When the reaction CH2C(CH2)CHO* + O* → CH2C(CH2)CO* + OH* on Ru(10-11) is calculated with rev-vdW-DF2, the stretched C-H bond length in the TS geometry (bond breaking) is 1.51 Å, the forming H-O bond distance at the TS is 1.18 Å, the magnitude of the TS imaginary frequency with the slab atoms held fixed is 1430 cm⁻¹, the total net Bader charge of the adsorbed species in the TS geometry is -1.39 e and the ΔE$_{ZPE}$‡ for the forward reaction is -0.11 eV.